Relaxed structures from a DFT study of Ge on Y's site next to interstitial H in Y2O3 (Ia-3)

They can include metastable forms, forms that only their symmetry keeps from distorting, and reference structures, such as a clean host or a free molecule. Many lattices were held, and may come from another functional. Learned potentials proposed many of the starting structures, and made any amorphous part.

A supercell with the defect (1 Ge, 1 H, 48 O and 31 Y atoms), relaxed in r2SCAN:
81
Lattice="0 10.6089 0 0 0 -10.6089 -10.6089 0 0" pbc="T T T"
Y -2.643 2.306 -10.598
Y -5.318 5.315 -10.598
Y -7.945 8.314 -10.598
O -6.767 1.372 -9.564
O -3.796 3.93 -9.562
O -1.465 9.257 -9.572
H -0.856 5.968 -9.443
O -9.583 3.744 -9.346
O -8.919 6.848 -9.342
O -1.048 1.497 -9.243
O -4.289 6.782 -9.213
O -6.319 9.14 -9.229
O -3.911 1.051 -9.121
O -6.684 4.231 -9.107
O -9.208 9.674 -9.139
O -1.466 6.539 -8.888
Y -5.293 2.644 -8.296
Y -10.492 8.048 -8.268
Y -7.589 0.013 -7.953
Y -8.287 5.33 -7.965
Y -2.298 10.606 -7.963
Y -3.078 5.288 -7.895
Y -0.015 2.646 -7.622
Y -5.328 7.952 -7.606
O -9.226 1.053 -6.81
O -1.399 4.261 -6.817
O -6.688 6.331 -6.767
O -3.926 9.56 -6.811
O -6.333 1.496 -6.682
O -4.286 3.808 -6.655
O -1.025 9.144 -6.682
O -9.581 6.815 -6.624
O -1.491 1.392 -6.354
O -9.136 3.917 -6.382
O -3.845 6.684 -6.32
O -6.807 9.228 -6.342
Y -10.599 0.003 -5.313
Y -7.95 2.319 -5.324
Y -2.651 3.002 -5.286
Y -5.317 5.311 -5.265
Y -0.008 5.308 -5.315
Y -7.969 7.608 -5.286
Y -2.641 8.303 -5.319
Y -5.298 10.603 -5.304
O -3.804 1.376 -4.261
O -1.505 6.667 -4.304
O -9.107 9.238 -4.27
O -6.821 3.936 -4.243
O -9.542 1.491 -3.954
O -1.043 3.805 -3.915
O -6.367 6.794 -3.9
O -4.257 9.104 -3.932
O -6.67 1.052 -3.825
O -3.921 4.266 -3.786
O -9.249 6.328 -3.782
O -1.378 9.583 -3.832
Y -5.301 2.656 -2.996
Y -0.022 7.963 -2.983
Y -8.276 10.591 -2.671
Y -2.996 10.599 -2.663
Y -7.621 5.329 -2.639
Y -2.278 5.351 -2.62
Y -10.607 2.586 -2.361
Y -5.3 7.951 -2.304
O -1.377 1.045 -1.52
O -3.965 6.32 -1.48
O -1.244 6.973 -1.487
O -6.652 9.579 -1.511
O -4.247 1.51 -1.378
O -6.368 3.807 -1.381
O -9.27 4.241 -1.447
O -9.548 9.122 -1.387
O -9.093 1.376 -1.084
O -1.351 3.896 -1.009
O -6.806 6.686 -1.044
O -3.814 9.24 -1.044
Ge -10.47 4.862 -0.138
Y -10.602 0.002 -0.021
Y -7.901 2.938 -0.004
Y -2.662 7.655 -0.013
Y -5.289 10.607 -0.005

A supercell with the defect (1 Ge, 1 H, 48 O and 31 Y atoms), relaxed in HSE06:
81
Lattice="0 10.6089 0 0 0 -10.6089 -10.6089 0 0" pbc="T T T"
Y -2.645 2.3 -10.599
Y -5.316 5.316 -10.6
Y -7.947 8.315 -10.595
O -6.761 1.373 -9.561
O -3.798 3.928 -9.563
O -1.462 9.26 -9.569
H -0.861 5.983 -9.436
O -9.571 3.731 -9.344
O -8.91 6.862 -9.321
O -1.052 1.498 -9.242
O -4.283 6.78 -9.215
O -6.325 9.145 -9.229
O -3.911 1.052 -9.125
O -6.681 4.231 -9.109
O -9.21 9.676 -9.137
O -1.465 6.549 -8.889
Y -5.292 2.645 -8.299
Y -10.489 8.053 -8.263
Y -7.587 0.014 -7.953
Y -8.284 5.334 -7.961
Y -2.296 10.607 -7.963
Y -3.079 5.287 -7.897
Y -0.014 2.645 -7.617
Y -5.328 7.953 -7.606
O -9.225 1.053 -6.805
O -1.398 4.26 -6.815
O -6.687 6.336 -6.763
O -3.926 9.559 -6.809
O -6.338 1.496 -6.683
O -4.279 3.81 -6.659
O -1.029 9.15 -6.681
O -9.576 6.814 -6.619
O -1.487 1.392 -6.355
O -9.139 3.918 -6.381
O -3.849 6.684 -6.328
O -6.804 9.229 -6.344
Y -10.601 0.002 -5.311
Y -7.953 2.315 -5.323
Y -2.649 3.004 -5.287
Y -5.317 5.309 -5.268
Y -0.007 5.309 -5.313
Y -7.968 7.608 -5.284
Y -2.644 8.305 -5.319
Y -5.299 10.604 -5.305
O -3.808 1.376 -4.262
O -1.504 6.667 -4.304
O -9.111 9.237 -4.268
O -6.818 3.935 -4.244
O -9.544 1.486 -3.952
O -1.044 3.806 -3.916
O -6.366 6.789 -3.9
O -4.258 9.106 -3.933
O -6.672 1.052 -3.827
O -3.922 4.263 -3.792
O -9.246 6.331 -3.779
O -1.382 9.58 -3.837
Y -5.302 2.655 -3
Y -0.026 7.964 -2.985
Y -8.28 10.589 -2.669
Y -3.001 10.598 -2.665
Y -7.615 5.329 -2.641
Y -2.279 5.354 -2.625
Y -0.001 2.58 -2.36
Y -5.304 7.951 -2.302
O -1.379 1.043 -1.52
O -3.968 6.323 -1.48
O -1.262 6.978 -1.503
O -6.656 9.576 -1.509
O -4.248 1.506 -1.38
O -6.368 3.809 -1.381
O -9.267 4.231 -1.442
O -9.551 9.122 -1.384
O -9.094 1.374 -1.084
O -1.346 3.886 -1.015
O -6.807 6.685 -1.045
O -3.82 9.24 -1.047
Ge -10.464 4.843 -0.139
Y -10.601 0.003 -0.018
Y -7.895 2.935 -0.004
Y -2.663 7.659 -0.02
Y -5.291 10.607 -0.006

A supercell with the defect (1 Ge, 1 H, 48 O and 31 Y atoms), relaxed in PBEsol:
81
Lattice="0 10.6089 0 0 0 -10.6089 -10.6089 0 0" pbc="T T T"
Y -2.647 2.298 -10.599
Y -5.314 5.316 -10.6
Y -7.948 8.316 -10.595
O -6.762 1.374 -9.561
O -3.805 3.927 -9.56
O -1.461 9.258 -9.565
H -0.843 5.959 -9.443
O -8.942 6.838 -9.353
O -9.561 3.741 -9.33
O -1.052 1.496 -9.24
O -4.28 6.779 -9.213
O -6.328 9.143 -9.227
O -3.912 1.052 -9.127
O -6.681 4.232 -9.116
O -9.207 9.665 -9.139
O -1.465 6.542 -8.894
Y -5.295 2.646 -8.303
Y -10.495 8.05 -8.267
Y -7.585 0.013 -7.951
Y -2.294 0 -7.962
Y -8.29 5.33 -7.967
Y -3.081 5.288 -7.897
Y -0.012 2.647 -7.614
Y -5.325 7.955 -7.602
O -9.224 1.054 -6.8
O -1.399 4.26 -6.809
O -6.688 6.338 -6.767
O -3.923 9.56 -6.802
O -6.339 1.493 -6.684
O -4.281 3.813 -6.66
O -1.03 9.15 -6.68
O -9.572 6.81 -6.628
O -1.483 1.393 -6.355
O -9.14 3.918 -6.381
O -3.848 6.686 -6.326
O -6.798 9.229 -6.344
Y -10.601 0.003 -5.31
Y -7.953 2.313 -5.322
Y -2.649 3.009 -5.288
Y -5.316 5.31 -5.271
Y -0.005 5.31 -5.313
Y -7.967 7.606 -5.287
Y -2.643 8.31 -5.315
Y -5.299 10.607 -5.304
O -3.811 1.38 -4.26
O -1.496 6.673 -4.296
O -9.115 9.236 -4.267
O -6.81 3.934 -4.244
O -9.543 1.483 -3.949
O -1.044 3.812 -3.918
O -6.365 6.789 -3.902
O -4.256 9.113 -3.93
O -6.674 1.055 -3.828
O -3.92 4.266 -3.798
O -9.242 6.335 -3.788
O -1.382 9.579 -3.834
Y -5.301 2.657 -3.003
Y -0.022 7.963 -2.987
Y -8.284 10.592 -2.667
Y -3.004 10.601 -2.663
Y -7.607 5.33 -2.646
Y -2.275 5.351 -2.625
Y -0.005 2.583 -2.357
Y -5.303 7.953 -2.299
O -1.381 1.043 -1.512
O -9.26 4.231 -1.459
O -3.96 6.329 -1.478
O -1.232 6.955 -1.479
O -6.658 9.576 -1.503
O -4.249 1.5 -1.38
O -6.366 3.816 -1.384
O -9.548 9.128 -1.385
O -9.103 1.377 -1.085
O -1.368 3.89 -1.028
O -6.8 6.688 -1.047
O -3.821 9.238 -1.047
Ge -10.464 4.868 -0.15
Y -10.601 0.004 -0.017
Y -7.899 2.942 -0.005
Y -2.66 7.653 -0.018
Y -5.292 10.606 -0.004

A supercell with the defect (1 Ge, 1 H, 48 O and 31 Y atoms), relaxed in RPBE:
81
Lattice="0 10.6089 0 0 0 -10.6089 -10.6089 0 0" pbc="T T T"
Y -2.645 2.308 -10.602
Y -5.313 5.315 -10.602
Y -7.949 8.309 -10.602
O -6.774 1.371 -9.57
O -3.79 3.933 -9.569
O -1.469 9.259 -9.576
H -0.854 5.94 -9.39
O -8.949 6.821 -9.382
O -9.559 3.737 -9.319
O -1.044 1.507 -9.248
O -4.282 6.791 -9.22
O -6.321 9.129 -9.234
O -3.914 1.046 -9.116
O -6.672 4.242 -9.103
O -9.208 9.674 -9.134
O -1.462 6.538 -8.863
Y -5.294 2.644 -8.3
Y -10.488 8.054 -8.267
Y -7.588 0.015 -7.952
Y -2.298 -0.001 -7.964
Y -8.29 5.326 -7.973
Y -3.084 5.282 -7.893
Y -0.01 2.649 -7.623
Y -5.324 7.953 -7.609
O -9.227 1.047 -6.814
O -1.396 4.266 -6.827
O -6.683 6.329 -6.781
O -3.927 9.566 -6.818
O -6.331 1.505 -6.681
O -4.289 3.798 -6.654
O -1.022 9.139 -6.677
O -9.578 6.824 -6.63
O -9.129 3.924 -6.372
O -1.496 1.388 -6.35
O -3.837 6.681 -6.317
O -6.81 9.232 -6.339
Y -10.601 0.004 -5.309
Y -7.952 2.321 -5.323
Y -2.648 3.001 -5.289
Y -5.318 5.31 -5.269
Y -0.006 5.311 -5.319
Y -7.965 7.611 -5.29
Y -2.641 8.303 -5.317
Y -5.298 10.605 -5.306
O -3.798 1.373 -4.268
O -1.508 6.669 -4.3
O -9.102 9.241 -4.274
O -6.825 3.939 -4.249
O -9.549 1.5 -3.954
O -1.035 3.801 -3.928
O -6.359 6.803 -3.906
O -4.26 9.1 -3.936
O -6.668 1.049 -3.818
O -3.924 4.269 -3.784
O -9.247 6.327 -3.78
O -1.375 9.583 -3.819
Y -5.301 2.657 -2.996
Y -0.017 7.959 -2.98
Y -8.278 10.595 -2.67
Y -2.996 10.601 -2.664
Y -7.614 5.332 -2.645
Y -2.279 5.345 -2.625
Y -0.004 2.595 -2.359
Y -5.298 7.953 -2.305
O -1.375 1.041 -1.527
O -9.271 4.26 -1.466
O -3.958 6.323 -1.491
O -1.197 6.938 -1.456
O -6.651 9.583 -1.518
O -4.254 1.514 -1.376
O -6.362 3.806 -1.381
O -9.553 9.116 -1.383
O -9.09 1.38 -1.081
O -1.393 3.902 -1.029
O -6.809 6.684 -1.041
O -3.801 9.24 -1.039
Ge -10.478 4.913 -0.149
Y -10.601 0.007 -0.022
Y -7.905 2.945 -0.002
Y -2.652 7.65 -0.014
Y -5.289 10.605 -0.005
